crystal  symmetry  case  functional  remark  result
InP  F-43m  C replacing P at the coherent twin interface with (111) twin plane, polar rotation twin boundary, defect charge -1, with respect to the same defect in the bulk on the lower-energy side  r2SCAN (VASP)  not checked against measurements; uncertain by about 0.005 eV from the potential step across the fault  E_site at d = 1.3 Å from the fault center (cation-face side, hexagonal layer) 0.026 eV; site energy at 2.1 Å from the fault center toward the anion face (cubic stacking) 0.011 eV; site energy ΔE in a cubic stacking environment, 4.7 Å from the centre of the planar defect towards the cation-terminated face 0.016 eV; site energy at 5.6 Å from the fault center toward the anion face (cubic stacking) -0.001 eV
GaP  F-43m  Al on Ga's site at the coherent twin boundary on (111), a rotation twin, charge 0, relative to its site in the bulk  HSE06 on r2SCAN geometries (VASP)  not checked against measurements  site energy E_site in hexagonal (ABA) stacking at a distance of 1.2 Å from the central plane of the fault in the anion-face direction 0.000 eV; site energy ΔE in a cubic stacking environment, 2.0 Å from the centre of the planar defect towards the cation-terminated face -0.008 eV
GaAs  F-43m  substitutional Ti on the Ga sublattice at an anti-phase boundary on (110), after lateral translation from the ideal structure, q = +1, ΔE = E(defect at fault) − E(defect in bulk)  r2SCAN (VASP)  not checked against measurements  site energy ΔE with a coordination shell of 1 Ga and 3 As, 0.9 Å from the central plane of the planar defect 0.604 eV; E_site at d = 3.0 Å from the fault center (next to 4 As) -0.041 eV; E_site at d = 5.0 Å from the fault center (next to 4 As) -0.036 eV; E_site at d = 7.0 Å from the fault center (next to 4 As) 0.008 eV
Si  Fd-3m  Al_Si at the ESF on the (111) plane, charge state -1, relative to its bulk site  PBEsol on rescaled r2SCAN geometries (VASP)  not checked against measurements  site energy ΔE in a cubic (ABC) stacking environment, 1.2 Å from the central plane of the planar defect -0.025 eV; site energy ΔE in a hexagonal (ABA) stacking environment, 2.0 Å from the central plane of the planar defect -0.024 eV; site energy ΔE in a hexagonal (ABA) stacking environment, 4.3 Å from the central plane of the planar defect -0.027 eV